First-principles data

[transition-state theory on r2SCAN+rVV10] α-quartz SiO2(0001) with 9.7 geminal silanols per nm², etch step (*O)2SiF2 + HCl(g) + H2O(g) → (*O)SiClF2 + *OH + H2O(g) (HCl breaking the Si-O back bond, with H2O as the proton's relay), 1.44 nm² cell (remark: this method missed its lab check on barriers; a higher saddle may lie on the way; a proton is already shared or passed in the adsorbed state; the products lie above the transition state; the saddle covers only a later part of the step): log₁₀ of the surface reaction rate constant k (s⁻¹) from the adsorbed state at 25 °C = -16.7, log₁₀ of the surface reaction rate constant k (s⁻¹) from the adsorbed state at 250 °C = -4.4, log₁₀ of the surface reaction rate constant k (s⁻¹) from the adsorbed state at 600 °C = 2.3